RuTi in Pm-3m, Si migration by the vacancy mechanism, on Ti's site, paired with a vacancy of Ti, rich limits set by the pure elements or spontaneous vacancies, ignoring other compounds
functional: PBEsol on r²SCAN geometries
remark: the same calculation in r2SCAN missed its lab check; an upper bound; diffusion in real samples may be far faster
E$_a$ for diffusion, equilibrium c$_v$, Ru-rich: 4.92 eV
E$_a$ for diffusion, equilibrium c$_v$, Ti-rich: 6.43 eV

RuSi in Pm$\bar{3}$m, antimony diffusing by the vacancy mechanism, on Si's site, paired with a vacancy of Si, rich limits set by the pure elements or spontaneous vacancies, ignoring other compounds
functional: r2SCAN
remark: this method missed its lab check; diffusion in real samples may be far faster
E$_a$ for diffusion, equilibrium c$_v$, Ru-rich: 2.26 eV
E$_a$ for diffusion, equilibrium c$_v$, Si-rich: 2.53 eV

ZrC in Fm-3m, Na migration by the vacancy mechanism, on Zr's site, paired with a vacancy of Zr, rich limits set by the pure elements or spontaneous vacancies, ignoring other compounds
functional: RPBE on r²SCAN geometries
remark: the same calculation in r2SCAN missed its lab check; diffusion in real samples may be far faster
E$_a$ for diffusion, equilibrium c$_v$, Zr-rich: 8.91 eV
E$_a$ for diffusion, equilibrium c$_v$, C-rich: 8.03 eV

Mo$_3$Si in Pm$\bar{3}$n, manganese diffusing by the vacancy mechanism, on Mo's site, paired with a vacancy of Mo, rich limits set by the pure elements or spontaneous vacancies, ignoring other compounds
functional: r2SCAN
remark: this method missed its lab check; an upper bound; diffusion in real samples may be far faster
E$_a$ for diffusion, equilibrium c$_v$, Mo-rich: 4.77 eV
E$_a$ for diffusion, equilibrium c$_v$, Si-rich: 4.33 eV

Ti$_5$Si$_3$ in P6$_3$/mcm, iron diffusing by the vacancy mechanism, on Ti's site, paired with a vacancy of Ti, rich limits set by the pure elements or spontaneous vacancies, ignoring other compounds
functional: PBEsol on r²SCAN geometries
remark: the same calculation in r2SCAN missed its lab check; a lower path may be missing; diffusion in real samples may be far faster
E$_a$ for diffusion, equilibrium c$_v$, Ti-rich: 5.67 eV
E$_a$ for diffusion, equilibrium c$_v$, Si-rich: 4.33 eV

Ti$_2$AlN in P6$_3$/mmc, gallium diffusing by the vacancy mechanism, on Al's site, paired with a vacancy of Al
functional: RPBE on r²SCAN geometries
remark: the same calculation in r2SCAN missed its lab check; diffusion in real samples may be far faster
diffusion activation energy at the equilibrium vacancy concentration, bulk Al reference: 3.58 eV

NbN in P$\bar{6}$m2, manganese diffusing by the vacancy mechanism, on Nb's site, paired with a vacancy of Nb, rich limits set by the pure elements or spontaneous vacancies, ignoring other compounds
functional: PBEsol on r²SCAN geometries
remark: the same calculation in r2SCAN missed its lab check; diffusion in real samples may be far faster
E$_a$ for diffusion, equilibrium c$_v$, Nb-rich: 6.29 eV
E$_a$ for diffusion, equilibrium c$_v$, N-rich: 3.63 eV

Ru2Al3 in I4/mmm, V migration by the vacancy mechanism, on Al's site, paired with a vacancy of Al, rich limits set by the pure elements or spontaneous vacancies, ignoring other compounds
functional: optB86b-vdW on r²SCAN geometries
remark: the same calculation in r2SCAN missed its lab check; diffusion in real samples may be far faster
E$_a$ for diffusion, equilibrium c$_v$, Ru-rich: 2.74 eV
E$_a$ for diffusion, equilibrium c$_v$, Al-rich: 3.85 eV

Ni2Al3 in P-3m1, Si migration by the vacancy mechanism, on Al's site, paired with a vacancy of Al, rich limits set by the pure elements or spontaneous vacancies, ignoring other compounds
functional: r2SCAN
remark: this method missed its lab check; diffusion in real samples may be far faster
E$_a$ for diffusion, equilibrium c$_v$, Ni-rich: 3.17 eV
E$_a$ for diffusion, equilibrium c$_v$, Al-rich: 4.23 eV

Ti$_2$N in P4$_2$/mnm, calcium diffusing by the vacancy mechanism, on Ti's site, paired with a vacancy of Ti, rich limits set by the pure elements or spontaneous vacancies, ignoring other compounds
functional: RPBE on r²SCAN geometries
remark: the same calculation in r2SCAN missed its lab check; diffusion in real samples may be far faster
E$_a$ for diffusion, equilibrium c$_v$, Ti-rich: 5.40 eV
E$_a$ for diffusion, equilibrium c$_v$, N-rich: 3.62 eV

ScAl in Pm-3m, Cr migration by the vacancy mechanism, on Sc's site, paired with a vacancy of Sc, rich limits set by the pure elements or spontaneous vacancies, ignoring other compounds
functional: RPBE on r²SCAN geometries
remark: the same calculation in r2SCAN missed its lab check; the whole cell distorts, so it may depend on the cell's size; an upper bound; diffusion in real samples may be far faster
E$_a$ for diffusion, equilibrium c$_v$, Sc-rich: 2.35 eV
E$_a$ for diffusion, equilibrium c$_v$, Al-rich: 1.49 eV

W in Pm$\bar{3}$n, palladium diffusing by the vacancy mechanism, on W's site, paired with a vacancy of W
functional: optB86b-vdW on r²SCAN geometries
remark: the same calculation in r2SCAN missed its lab check on differences between solutes
diffusion activation energy at the equilibrium vacancy concentration: 6.43 eV
diffusion activation energy at constant vacancy concentration: 2.82 eV

Ta$_2$N in P$\bar{3}$1m, iron diffusing by the vacancy mechanism, on Ta's site, paired with a vacancy of Ta, rich limits set by the pure elements or spontaneous vacancies, ignoring other compounds
functional: optB86b-vdW on r²SCAN geometries
remark: the same calculation in r2SCAN missed its lab check; diffusion in real samples may be far faster
E$_a$ for diffusion, equilibrium c$_v$, Ta-rich: 5.37 eV
E$_a$ for diffusion, equilibrium c$_v$, N-rich: 3.82 eV

HfB$_2$ in P6/mmm, tin diffusing by the vacancy mechanism, on Hf's site, paired with a vacancy of Hf, rich limits set by the pure elements or spontaneous vacancies, ignoring other compounds
functional: PBEsol on r²SCAN geometries
remark: the same calculation in r2SCAN missed its lab check; may not be converged with the cell's size; an upper bound; diffusion in real samples may be far faster
E$_a$ for diffusion, equilibrium c$_v$, Hf-rich: 10.33 eV
E$_a$ for diffusion, equilibrium c$_v$, B-rich: 7.10 eV

Ti$_2$CN in I4$_1$/amd, diffusion of the Ga$_{\mathrm{Ti}}$-V$_{\mathrm{Ti}}$ complex, an ordered alloy
functional: optB86b-vdW on r²SCAN geometries
remark: the same calculation in r2SCAN missed its lab check; diffusion in real samples may be far faster
diffusion activation energy at the equilibrium vacancy concentration, bulk Ti reference: 9.83 eV